Relaxed structures from a DFT study of Zn on In's site in InAlP2 (P-4m2)

They can include metastable forms and reference structures, such as a clean host or a free molecule. Learned potentials proposed many of the starting structures, and made any amorphous part.

A periodic cell (Al12In11P24Zn, charge -1), relaxed in r2SCAN:
48
Lattice="-4.0164 -8.0328 -5.6938 4.0164 -8.0328 5.6938 -8.0328 4.0164 5.6938" pbc="T T T"
Al -2.049 -10.037 -2.885
Al -5.989 -6.034 -2.887
Al -2.05 -6.034 -2.887
P -2.001 -12.043 -1.566
P -6.027 -8.034 -1.561
P -2.014 -8.036 -1.559
P -6.035 -4.028 -1.569
P -2.01 -4.026 -1.568
In -4.002 -12.055 -0.002
In 0.006 -12.091 0.023
In -4.022 -8.042 0.001
In -0.002 -8.032 -0.003
In -8.086 -4.021 -0.042
In -4.021 -4.01 -0.012
In -0.003 -3.973 0.019
Zn -0.003 -0.002 0.006
P -0.004 -14.168 1.466
P -8.041 -6.019 1.543
P -4.015 -6.023 1.55
P -8.04 -2.018 1.54
P -4.013 -2.003 1.546
P -0.003 -1.899 1.468
P -4.026 -10.049 1.566
P 0.014 -10.042 1.557
P 0.014 -6.02 1.555
Al -2 -10.044 2.843
Al -6.033 -6.03 2.84
Al -1.997 -6.027 2.843
Al -6.028 -2.006 2.834
Al -1.969 -1.998 2.808
Al -6.039 -10.082 2.881
Al 2.02 -10.004 2.884
Al 2.02 -6.062 2.884
P -6.022 -8.037 4.136
P -1.986 -8.034 4.142
P -6.021 -4.017 4.133
P -1.996 -4.007 4.124
P -6.035 0 4.131
P -6.151 -12.05 4.217
P 2.126 -8.032 4.221
In -4.007 -8.033 5.693
In 0.06 -8.023 5.678
In -4.005 -4.01 5.689
In -4.022 0.001 5.687
P -4.016 -6.021 7.242
P -4.017 -2.004 7.244
P -0.009 -6.02 7.258
Al -2.02 -5.986 8.572

A periodic cell (Al12In11P24Zn, charge +1), relaxed in r2SCAN:
48
Lattice="-4.0164 -8.0328 -5.6938 4.0164 -8.0328 5.6938 -8.0328 4.0164 5.6938" pbc="T T T"
P -4.022 -6.831 -4.021
Al -2.017 -9.87 -2.801
Al -6.043 -6.154 -2.809
P -2.083 -12.01 -1.63
P -6.004 -4.078 -1.594
P -2.1 -4.063 -1.645
P -6.122 -8.014 -1.375
P -1.955 -8.012 -1.371
In -4.018 -12.048 0.022
In -8.044 -4.043 -0.049
In -4.045 -4.017 0.023
In -8.117 -8.005 0.128
In -4.039 -8.022 0.064
P -8.021 -2.042 1.534
P -4.005 -1.991 1.549
P -4.006 -10.051 1.566
P 0.008 -10.112 1.572
P -8.062 -5.971 1.605
P -4.032 -6.006 1.588
P -0.008 -5.96 1.581
P -0.022 -1.184 1.687
Al -6.015 -10.087 2.833
Al -10.015 -2.163 2.848
Al -6.019 -2.021 2.834
Al -2.018 -10.073 2.86
Al -6.038 -6.002 2.868
Al -2.032 -5.999 2.871
Al -2.039 -1.859 2.903
P -6.047 -12.067 4.119
P -5.975 -8.066 4.117
P 2.025 -8.054 4.094
P -1.985 -8.042 4.122
P -1.962 -3.952 4.099
P -5.99 0.025 4.117
P -6.006 -4.002 4.167
In -8.051 -7.87 5.468
In -8.075 -0.199 5.45
In -3.977 -8.053 5.703
In 0.041 -8.046 5.66
In -3.968 -3.99 5.668
In -7.957 -4.016 5.771
P -3.981 -6.023 7.204
P 0.029 -6.049 7.217
P -4.021 -2.019 7.265
Al -5.981 -6.03 8.5
Al -1.979 -5.998 8.502
Al -6.011 -2.025 8.535
Zn -4.021 -4.034 10.943

A periodic cell (Al12In11P24Zn, atomic moments summing to 0.5 μB), relaxed in r2SCAN with forces of up to 0.14 eV/Å left:
48
Lattice="-4.0164 -8.0328 -5.6938 4.0164 -8.0328 5.6938 -8.0328 4.0164 5.6938" pbc="T T T"
Al -6.015 -6.044 -2.868
P -2.014 -12.045 -1.569
P -6.031 -4.033 -1.567
P -2.027 -4.022 -1.569
P -6.032 -8.034 -1.545
P -2.018 -8.034 -1.539
In -4.03 -8.042 0.015
In -8.077 -4.022 -0.039
In -4.031 -4.012 -0.001
P -0.004 -14.189 1.494
P -8.033 -2.019 1.544
P -4.019 -2 1.546
P -0.005 -1.877 1.492
P -4.024 -10.054 1.563
P 0.009 -10.056 1.559
P -8.031 -6.017 1.553
P -4.015 -6.022 1.552
P 0.011 -6.006 1.56
Al -2.012 -10.05 2.849
Al -10.056 -6.003 2.818
Al -6.025 -6.03 2.845
Al -2.008 -6.026 2.849
Al -10.056 -2.029 2.817
Al -6.028 -2.007 2.838
Al -1.997 -1.987 2.825
Al -6.032 -10.078 2.873
P -6.013 -8.042 4.14
P -1.985 -8.036 4.138
P -6.015 -4.016 4.136
P -1.992 -4.005 4.123
P -6.026 0.006 4.134
P -6.133 -12.05 4.212
P 2.112 -8.035 4.217
In -8.028 -8.084 5.674
In -4 -8.035 5.695
In 0.046 -8.025 5.679
In -8.025 -4.017 5.676
In -4.003 -4.01 5.686
In 0.006 -4.024 5.696
In -4.025 0.004 5.697
In -8.039 0.051 5.669
P -4.012 -6.018 7.241
P -4.011 -2.007 7.248
P -0.011 -6.024 7.254
Al -6.007 -5.994 8.56
Al -2.018 -5.988 8.562
Al -6.004 -2.043 8.562
Zn -4.013 -4.01 11.325

A periodic cell (Al12In11P24Zn, charge +1), relaxed in r2SCAN with forces of up to 0.14 eV/Å left:
48
Lattice="-4.0164 -8.0328 -5.6938 4.0164 -8.0328 5.6938 -8.0328 4.0164 5.6938" pbc="T T T"
Al -2.026 -10.042 -2.86
Al -5.917 -6.095 -2.862
P -1.982 -12.027 -1.528
P -6.026 -8.115 -1.549
P -1.957 -8.076 -1.506
P -5.858 -4.154 -1.48
P -1.932 -4.068 -1.548
In -4.024 -7.878 -0.099
In -8.055 -7.961 -0.037
In -7.918 -3.97 -0.031
In -0.012 -12.065 0.087
In 0.046 -8.047 0.071
In -3.876 -4.115 0.064
Zn -0.357 -0.016 0.298
P 0.075 -14.159 1.501
P -8.051 -5.971 1.524
P -7.997 -1.994 1.539
P 0.026 -1.958 1.502
P 0.023 -10.056 1.626
P 0.021 -6.015 1.581
P -3.957 -2.088 1.572
P -3.99 -6.113 1.664
P -4.157 -10.551 2.046
Al -1.938 -2.095 2.84
Al -10.005 -2.047 2.839
Al -5.988 -1.953 2.834
Al -6.281 -9.734 2.857
Al -1.943 -6.092 2.905
Al 1.998 -6.033 2.909
Al -6.068 -5.928 2.864
Al -1.925 -10.162 2.997
P -5.407 -11.787 3.543
P -5.999 0.1 4.084
P -1.935 -8.105 4.177
P 2.226 -8.06 4.168
P -6.05 -7.872 4.218
P -1.977 -4.069 4.173
P -6.021 -3.937 4.153
In 0.153 -8.177 5.635
In -3.965 -8.015 5.694
In 0.04 -4.134 5.705
In -4.003 -3.992 5.691
In -7.966 0.019 5.699
P 0.138 -6.181 7.178
P -3.977 -5.997 7.227
P -4.125 -1.931 7.187
Al -1.889 -5.999 8.374
Al -5.951 -6.048 8.583

A periodic cell (Al24In23P48Zn, charge -1), relaxed in r2SCAN:
96
Lattice="0 8.0328 11.3876 8.0328 -12.0491 0 8.0328 12.0491 0" pbc="T T T"
In 8.032 -8.109 0.029
In 4.004 -4.005 0.003
In 8.034 -4.025 0.001
In 12.065 -4.004 0.004
In 4.005 4.005 0.003
In 8.036 4.027 0.004
In 12.066 4.004 0.006
In 8.034 8.107 0.028
Zn 8.038 12.045 0.014
P 8.033 -10.167 1.486
P 8.034 -6.047 1.537
P 8.033 -2.01 1.549
P 4.017 6.024 1.549
P 8.034 6.046 1.541
P 12.049 6.025 1.55
P 8.033 10.159 1.486
P 4.014 -1.998 1.553
P 12.053 -1.997 1.556
P 4.013 2.001 1.557
P 8.033 2.013 1.555
P 12.055 1.994 1.557
Al 6.029 -6.027 2.845
Al 10.036 -6.028 2.846
Al 6.019 -2.011 2.846
Al 10.044 -2.011 2.848
Al 1.968 1.99 2.815
Al 14.098 1.995 2.818
Al 6.028 6.032 2.847
Al 10.037 6.034 2.848
Al 6.063 10.054 2.814
Al 10.002 10.057 2.813
Al 6.018 2.008 2.851
Al 10.047 2.01 2.851
P 6.028 -4.019 4.148
P 10.042 -4.02 4.149
P 2.02 -0.003 4.148
P 6.028 -0.003 4.145
P 10.04 -0.001 4.144
P 14.048 -0.002 4.144
P 2.007 4.003 4.127
P 6.021 4.022 4.148
P 10.047 4.024 4.148
P 14.064 4.008 4.131
P 6.029 8.045 4.137
P 10.044 8.049 4.134
In 8.035 -8.03 5.689
In 8.034 -4.016 5.71
In 4.018 -0.007 5.7
In 8.034 -0.006 5.698
In 12.05 -0.007 5.699
In 4.002 4.021 5.697
In 8.034 4.018 5.696
In 12.065 4.022 5.697
In 4.024 8.038 5.7
In 8.037 8.037 5.689
In 12.046 8.039 5.701
In 8.033 12.05 5.682
P 8.032 -6.036 7.244
P 8.033 -2.001 7.248
P 4.015 2.008 7.245
P 8.033 2.009 7.244
P 12.051 2.009 7.245
P 8.034 6.028 7.246
P 8.034 10.043 7.245
P 8.032 14.055 7.24
P 4.001 6.028 7.255
P 12.065 6.029 7.254
P 4.005 10.039 7.26
P 12.063 10.04 7.261
Al 6.024 2.004 8.544
Al 10.041 2.004 8.543
Al 6.018 6.031 8.542
Al 10.049 6.03 8.543
Al 6.021 10.034 8.544
Al 10.045 10.037 8.544
Al 6.026 14.06 8.544
Al 10.037 14.06 8.543
Al 6.041 -2.052 8.58
Al 10.025 -2.049 8.579
Al 1.99 6.067 8.578
Al 14.073 6.068 8.58
P 6.034 -0.005 9.832
P 10.032 -0.004 9.834
P 2 4.019 9.831
P 6.021 4.018 9.838
P 10.049 4.017 9.839
P 14.069 4.021 9.832
P 10.058 8.034 9.849
P 6.024 12.047 9.84
P 10.05 12.049 9.842
P 1.884 8.033 9.91
P 6.008 8.033 9.853
P 14.191 8.033 9.914
In 3.944 8.036 11.362
In 8.035 8.036 11.385
In 12.124 8.032 11.359

A periodic cell (Al24In23P48Zn, charge +1), relaxed in r2SCAN:
96
Lattice="0 8.0328 11.3876 8.0328 -12.0491 0 8.0328 12.0491 0" pbc="T T T"
In 8.039 -4.038 0.011
In 8.156 -0.041 0.047
In 4.005 4.024 0.002
In 8.035 4.027 0.013
In 12.027 4.019 0.015
In 7.954 -8.049 0.067
Zn 15.668 0.001 0.3
P 8.027 -10.12 1.512
P 3.982 -1.988 1.512
P 12.064 -2.008 1.544
P 3.995 2.01 1.532
P 8.053 1.997 1.541
P 12.068 1.991 1.547
P 4.014 6.03 1.55
P 12.039 6.036 1.55
P 8.041 6.053 1.537
P 8.025 10.105 1.5
P 8.02 -6.028 1.583
P 8.046 -2.043 1.578
Al 10.042 -6.047 2.849
Al 10.061 -2.055 2.837
Al 6 -2 2.821
Al 1.977 1.97 2.83
Al 6.024 2.007 2.802
Al 10.055 2.019 2.829
Al 14.079 2.017 2.839
Al 6.029 6.035 2.831
Al 10.039 6.031 2.848
Al 6.041 10.011 2.825
Al 10.005 10.055 2.825
Al 6.005 -6.015 2.857
P 6.003 -3.998 4.131
P 5.978 0.013 4.102
P 9.976 -0.029 4.122
P 2.011 3.981 4.119
P 6.064 4.007 4.086
P 10.071 4.011 4.142
P 14.066 4.014 4.147
P 10.042 8.046 4.13
P 10.051 -4.038 4.154
P 1.992 -0.016 4.154
P 14.082 -0.031 4.151
P 6.029 8.036 4.157
In 12.011 0.234 5.526
In 4.056 3.907 5.61
In 8.021 -4.008 5.671
In 4.001 -0.039 5.702
In 7.953 0.056 5.661
In 0.017 4.023 5.687
In 8.046 4.03 5.668
In 12.07 4.018 5.707
In 4.024 7.935 5.691
In 8.048 8.037 5.695
In 12.04 8.018 5.693
In 8.043 12.044 5.736
P 8.074 -6.005 7.227
P 7.886 -1.959 7.174
P 4.012 1.973 7.239
P 8.006 2.035 7.23
P 4.13 5.888 7.157
P 8.083 6.022 7.229
P 12.037 1.979 7.303
P 12.1 6.016 7.261
P 7.983 10.027 7.269
P 12.01 10.012 7.26
P 8.038 14.07 7.25
P 3.817 9.53 7.732
Al 2.121 6.031 8.385
Al 9.74 -1.724 8.547
Al 6.008 1.993 8.546
Al 6.09 5.973 8.532
Al 10.079 6.045 8.538
Al 10.045 14.092 8.546
Al 5.965 -2.025 8.579
Al 9.981 2.074 8.556
Al 14.115 6.032 8.567
Al 10.009 10.053 8.556
Al 6.052 14.033 8.564
Al 6.045 9.946 8.671
P 2.604 8.285 9.254
P 5.998 -0.009 9.848
P 6.04 3.988 9.844
P 14.07 4.003 9.829
P 2.024 4.093 9.805
P 10.048 4.059 9.847
P 10.114 8.044 9.838
P 6.018 12.018 9.85
P 10.029 12.074 9.84
P 9.967 0.137 9.912
P 6.166 7.936 9.897
P 14.227 8.029 9.874
In 4.016 4.019 11.373
In 12.065 4.017 11.385
In 12.143 8.024 11.357
In 4.111 8.056 11.36
In 8.049 16.112 11.376

A periodic cell (Al24In23P48Zn, atomic moments summing to 0.6 μB), relaxed in r2SCAN:
96
Lattice="0 8.0328 11.3876 8.0328 -12.0491 0 8.0328 12.0491 0" pbc="T T T"
In 8.035 -8.113 0.011
In 8.033 8.114 0.006
P 8.034 -10.175 1.484
P 8.033 -6.056 1.537
P 4.01 -1.999 1.546
P 8.034 -2.013 1.547
P 12.057 -2.002 1.545
P 4.011 2.001 1.546
P 8.034 2.017 1.548
P 12.057 2.001 1.544
P 4.017 6.024 1.549
P 12.05 6.025 1.547
P 8.033 6.057 1.537
P 8.034 10.17 1.482
Al 6.026 -6.032 2.839
Al 10.037 -6.033 2.838
Al 6.016 -2.005 2.836
Al 10.049 -2.007 2.835
Al 1.974 1.989 2.81
Al 6.016 2.012 2.838
Al 10.049 2.009 2.837
Al 14.091 1.987 2.81
Al 6.028 6.035 2.839
Al 10.037 6.035 2.839
Al 6.06 10.062 2.808
Al 10.005 10.064 2.809
P 6.023 -4.018 4.132
P 10.046 -4.018 4.132
P 2.013 0.001 4.147
P 6.026 0.002 4.14
P 10.041 0 4.141
P 14.059 -0.002 4.147
P 2.005 4.003 4.127
P 6.024 4.023 4.14
P 10.046 4.02 4.138
P 14.062 4.002 4.125
P 6.033 8.049 4.125
P 10.037 8.048 4.123
In 8.032 -8.026 5.682
In 8.034 -4.019 5.683
In 4.018 -0.006 5.697
In 8.033 -0.005 5.692
In 12.051 -0.006 5.695
In 4.007 4.022 5.688
In 8.035 4.024 5.687
In 12.06 4.021 5.687
In 4.025 8.04 5.681
In 8.035 8.034 5.68
In 12.042 8.04 5.681
In 8.035 12.048 5.689
P 8.034 -6.022 7.24
P 8.034 -2.016 7.241
P 4.018 2.01 7.246
P 8.033 2.011 7.243
P 12.048 2.01 7.245
P 4.005 6.035 7.246
P 8.031 6.029 7.245
P 12.061 6.032 7.245
P 8.033 10.035 7.246
P 8.034 14.063 7.242
P 4.004 10.035 7.254
P 12.064 10.032 7.255
Al 6.025 2.002 8.543
Al 10.039 2.003 8.542
Al 6.016 6.032 8.538
Al 10.046 6.032 8.535
Al 6.019 10.038 8.538
Al 10.045 10.037 8.537
Al 6.025 14.067 8.54
Al 10.039 14.067 8.542
Al 6.038 -2.052 8.567
Al 10.027 -2.051 8.567
Al 1.995 6.067 8.565
Al 14.069 6.068 8.562
P 6.032 -0.013 9.835
P 10.039 -0.012 9.835
P 2.007 4.029 9.834
P 6.027 4.016 9.832
P 10.043 4.017 9.831
P 14.061 4.03 9.833
P 6.014 8.036 9.842
P 10.057 8.034 9.841
P 6.025 12.053 9.833
P 10.044 12.051 9.832
P 1.889 8.033 9.908
P 14.179 8.03 9.907
Zn 8.033 -4.015 11.348
In 4.014 4.024 11.384
In 8.034 4.002 11.38
In 12.054 4.022 11.382
In 3.957 8.035 11.353
In 8.036 8.035 11.377
In 12.112 8.032 11.353
In 4.013 12.044 11.384
In 12.055 12.045 11.384
In 8.034 12.068 11.379

A periodic cell (Al12In11P24Zn, charge +1), relaxed in HSE06 with forces of up to 0.15 eV/Å left:
48
Lattice="-4.0164 -8.0328 -5.6938 4.0164 -8.0328 5.6938 -8.0328 4.0164 5.6938" pbc="T T T"
Al -2.022 -10.051 -2.851
Al -5.913 -6.084 -2.861
P -6.038 -8.111 -1.555
P -1.984 -12.034 -1.514
P -1.944 -8.077 -1.509
P -5.854 -4.148 -1.466
P -1.932 -4.061 -1.542
In -4.021 -7.835 -0.137
In -8.059 -7.963 -0.032
In -7.914 -3.963 -0.024
In -0.01 -12.064 0.083
In 0.046 -8.046 0.074
In -3.87 -4.108 0.073
Zn -0.344 -0.018 0.294
P 0.077 -14.146 1.503
P -8.055 -5.967 1.519
P -8.005 -1.99 1.543
P 0.033 -1.97 1.509
P 0.017 -10.057 1.616
P 0.027 -6.01 1.566
P -3.956 -2.077 1.57
P -3.992 -6.115 1.663
P -4.157 -10.564 2.042
Al -1.935 -2.101 2.842
Al -10.009 -2.041 2.848
Al -5.99 -1.957 2.835
Al -6.274 -9.741 2.853
Al -1.936 -6.092 2.898
Al 1.995 -6.032 2.907
Al -6.072 -5.933 2.866
Al -1.928 -10.165 2.995
P -5.389 -11.793 3.544
P -6.002 0.096 4.089
P -1.945 -8.106 4.176
P 2.218 -8.058 4.162
P -6.044 -7.877 4.222
P -1.979 -4.074 4.179
P -6.022 -3.941 4.162
In 0.146 -8.175 5.625
In -3.968 -8.015 5.697
In 0.034 -4.141 5.707
In -4.002 -4 5.695
In -7.97 0.022 5.698
P 0.143 -6.187 7.175
P -3.981 -6.002 7.232
P -4.126 -1.941 7.183
Al -1.886 -6.004 8.372
Al -5.961 -6.045 8.582

A periodic cell (Al12In11P24Zn, net moment 1 μB), relaxed in HSE06 with forces of up to 0.12 eV/Å left:
48
Lattice="-4.0164 -8.0328 -5.6938 4.0164 -8.0328 5.6938 -8.0328 4.0164 5.6938" pbc="T T T"
Al -6.024 -6.038 -2.857
P -2.017 -12.054 -1.56
P -6.027 -4.026 -1.555
P -2.026 -4.013 -1.564
P -6.033 -8.032 -1.54
P -2.013 -8.032 -1.54
In -4.012 -12.052 0.008
In -4.025 -8.039 0.01
In -8.076 -4.02 -0.037
In -4.026 -4.013 0.003
P -0.003 -14.188 1.516
P 0.006 -10.068 1.55
P -8.03 -6.014 1.542
P -4.02 -6.025 1.548
P 0.008 -5.996 1.549
P -8.031 -2.02 1.538
P -4.02 -2.001 1.541
P -0.002 -1.883 1.521
P -4.021 -10.045 1.554
Al -10.04 -6.009 2.833
Al -6.029 -6.027 2.847
Al -2.012 -6.025 2.847
Al -10.044 -2.022 2.828
Al -6.028 -2.005 2.841
Al -2.008 -1.991 2.838
Al -6.029 -10.081 2.868
Al -2.013 -10.048 2.85
P -6.011 -8.045 4.138
P -1.994 -8.034 4.143
P -6.017 -4.014 4.143
P -1.994 -4.01 4.134
P -6.024 0.012 4.135
P -6.12 -12.055 4.203
P 2.093 -8.033 4.202
In -8.026 -8.092 5.665
In -4.005 -8.035 5.698
In 0.042 -8.03 5.674
In -8.028 -4.018 5.678
In -4.004 -4.012 5.692
In -4.027 0.002 5.701
In -8.038 0.059 5.661
P -4.011 -6.021 7.235
P -0.005 -6.03 7.238
P -4.01 -2.008 7.24
Al -6.007 -5.994 8.553
Al -2.012 -5.988 8.552
Al -6.005 -2.04 8.554
Zn -4.018 -4.014 11.309

A periodic cell (Al12In11P24Zn, charge -1), relaxed in HSE06:
48
Lattice="-4.0164 -8.0328 -5.6938 4.0164 -8.0328 5.6938 -8.0328 4.0164 5.6938" pbc="T T T"
Zn -4.015 -8.033 -5.693
Al -2.048 -10.044 -2.879
Al -5.987 -6.026 -2.881
Al -2.049 -6.026 -2.879
P -1.997 -12.049 -1.556
P -6.029 -8.034 -1.561
P -2.01 -8.035 -1.562
P -6.033 -4.022 -1.553
P -2.003 -4.017 -1.56
In -4.001 -12.057 0
In 0.003 -12.098 0.026
In -4.019 -8.039 -0.008
In -0.008 -8.034 0
In -8.086 -4.019 -0.041
In -4.014 -4.008 -0.012
In -0.005 -3.969 0.024
P -0.002 -14.161 1.476
P 0.007 -10.049 1.545
P -8.041 -6.016 1.541
P -4.016 -6.024 1.542
P 0.01 -6.017 1.545
P -8.041 -2.02 1.54
P -4.013 -2.002 1.543
P -0.001 -1.904 1.474
P -4.021 -10.043 1.552
Al -2.002 -10.043 2.845
Al -6.031 -6.031 2.842
Al -1.999 -6.028 2.844
Al -6.028 -2.002 2.837
Al -1.969 -2.005 2.811
Al -6.031 -10.08 2.875
Al 2.011 -10.004 2.877
Al 2.015 -6.061 2.878
P -6.028 -8.039 4.142
P -1.996 -8.033 4.15
P -6.027 -4.015 4.139
P -1.999 -4.012 4.136
P -6.036 0.005 4.141
P -6.136 -12.052 4.203
P 2.117 -8.032 4.21
In -4.013 -8.034 5.696
In 0.058 -8.028 5.669
In -4.01 -4.015 5.692
In -4.02 0.001 5.689
P -4.018 -6.023 7.242
P 0 -6.03 7.245
P -4.016 -2.006 7.242
Al -2.011 -5.989 8.562

A periodic cell (Al12In11P24Zn, charge +1), relaxed in DD-RSH-CAM with forces of up to 0.11 eV/Å left:
48
Lattice="-4.0164 -8.0328 -5.6938 4.0164 -8.0328 5.6938 -8.0328 4.0164 5.6938" pbc="T T T"
Al -5.91 -6.084 -2.86
Al -2.021 -10.052 -2.847
P -6.037 -8.113 -1.562
P -1.982 -12.036 -1.519
P -1.945 -8.079 -1.512
P -5.856 -4.148 -1.469
P -1.932 -4.06 -1.546
In -4.022 -7.855 -0.128
In -8.059 -7.962 -0.034
In -7.92 -3.963 -0.023
In -0.01 -12.06 0.083
In 0.046 -8.046 0.073
In -3.869 -4.111 0.076
Zn -0.324 -0.017 0.283
P 0.083 -14.137 1.513
P -8.057 -5.967 1.525
P -8.005 -1.989 1.55
P 0.036 -1.978 1.519
P 0.013 -10.056 1.621
P 0.023 -6.01 1.57
P -3.955 -2.076 1.576
P -3.993 -6.122 1.67
P -4.163 -10.56 2.049
Al -1.933 -2.104 2.844
Al -5.989 -1.955 2.835
Al -6.279 -9.735 2.853
Al -1.938 -6.093 2.898
Al 1.991 -6.029 2.904
Al -6.073 -5.929 2.865
Al -10.006 -2.041 2.854
Al -1.932 -10.166 2.994
P -5.399 -11.789 3.541
P 2.22 -8.058 4.143
P -6.001 0.098 4.081
P -1.946 -8.106 4.169
P -6.044 -7.872 4.217
P -1.98 -4.077 4.176
P -6.022 -3.939 4.156
In 0.151 -8.176 5.619
In -3.967 -8.015 5.698
In 0.036 -4.137 5.708
In -4.003 -4 5.695
In -7.968 0.02 5.697
P 0.145 -6.188 7.179
P -3.981 -6.002 7.239
P -4.13 -1.939 7.186
Al -1.884 -6.002 8.371
Al -5.964 -6.049 8.578

A periodic cell (Al12In11P24Zn, net moment 1 μB), relaxed in DD-RSH-CAM with forces of up to 0.13 eV/Å left:
48
Lattice="-4.0164 -8.0328 -5.6938 4.0164 -8.0328 5.6938 -8.0328 4.0164 5.6938" pbc="T T T"
Al -6.026 -6.036 -2.853
P -2.016 -12.056 -1.565
P -6.026 -4.024 -1.559
P -2.026 -4.01 -1.569
P -6.034 -8.032 -1.545
P -2.013 -8.031 -1.547
In -4.011 -12.053 0.008
In -4.024 -8.038 0.008
In -8.074 -4.02 -0.038
In -4.025 -4.012 0.003
P -0.004 -14.177 1.53
P -8.03 -6.014 1.548
P -8.031 -2.021 1.544
P -4.02 -2 1.548
P -0.002 -1.894 1.536
P 0.004 -10.067 1.555
P -4.02 -10.044 1.557
P -4.021 -6.025 1.553
P 0.005 -5.997 1.554
Al -10.038 -6.011 2.836
Al -6.028 -6.027 2.848
Al -2.013 -6.026 2.848
Al -10.042 -2.019 2.831
Al -6.028 -2.005 2.841
Al -2.01 -1.993 2.842
Al -6.026 -10.08 2.866
Al -2.014 -10.047 2.85
P -6.01 -8.045 4.131
P -1.995 -8.034 4.137
P -6.016 -4.013 4.137
P -1.995 -4.012 4.13
P -6.023 0.012 4.128
P -6.112 -12.054 4.19
P 2.086 -8.033 4.189
In -8.025 -8.089 5.664
In -4.006 -8.036 5.698
In 0.04 -8.03 5.672
In -8.027 -4.018 5.676
In -4.004 -4.012 5.693
In -4.028 0.003 5.701
In -8.037 0.056 5.66
P -4.011 -6.023 7.24
P -0.003 -6.032 7.243
P -4.009 -2.007 7.246
Al -6.009 -5.995 8.55
Al -2.01 -5.989 8.55
Al -6.007 -2.039 8.551
Zn -4.017 -4.015 11.312

A periodic cell (Al12In11P24Zn, charge -1), relaxed in DD-RSH-CAM:
48
Lattice="-4.0164 -8.0328 -5.6938 4.0164 -8.0328 5.6938 -8.0328 4.0164 5.6938" pbc="T T T"
Zn -4.014 -8.033 -5.692
Al -2.046 -10.046 -2.875
Al -5.988 -6.023 -2.877
Al -2.047 -6.023 -2.875
P -1.995 -12.051 -1.561
P -6.029 -8.034 -1.567
P -2.009 -8.035 -1.568
P -6.032 -4.02 -1.557
P -2.001 -4.015 -1.565
In -4 -12.058 -0.001
In 0.004 -12.095 0.026
In -4.019 -8.038 -0.009
In -0.007 -8.034 -0.002
In -8.084 -4.019 -0.041
In -4.013 -4.008 -0.011
In -0.004 -3.971 0.024
P -0.002 -14.153 1.489
P 0.005 -10.048 1.549
P -8.041 -6.016 1.547
P -4.016 -6.024 1.547
P 0.007 -6.018 1.549
P -8.041 -2.021 1.546
P -4.013 -2.002 1.55
P -0.001 -1.913 1.488
P -4.02 -10.042 1.555
Al -2.002 -10.042 2.845
Al -6.03 -6.03 2.843
Al -2 -6.028 2.844
Al -6.028 -2.002 2.838
Al -1.971 -2.007 2.816
Al -6.029 -10.078 2.872
Al 2.009 -10.005 2.873
Al 2.012 -6.059 2.874
P -6.028 -8.038 4.136
P -1.998 -8.033 4.144
P -6.027 -4.015 4.133
P -2 -4.014 4.133
P -6.036 0.005 4.134
P -6.129 -12.052 4.19
P 2.11 -8.032 4.197
In -4.014 -8.035 5.696
In 0.055 -8.029 5.668
In -4.01 -4.015 5.693
In -4.021 0.002 5.688
P -4.018 -6.025 7.247
P 0.002 -6.032 7.25
P -4.017 -2.005 7.247
Al -2.009 -5.991 8.559
